{"formula": "Cd1 Mg2 O4 Zn1", "sg": "C2/m", "case": "N replacing O (next to 1 Cd, 3 Mg and 2 Zn), with 6.25% nitrogen", "xc": "PBEsol", "remark": "doubtful", "total magnetic moment per cell [μB]": 0.999, "largest atomic spin magnetic moment [μB]": 0.362}